- PtRh6 (space group C2/m): MACE-MPA-0 (machine-learned potential) formation energy 0.0 eV per atom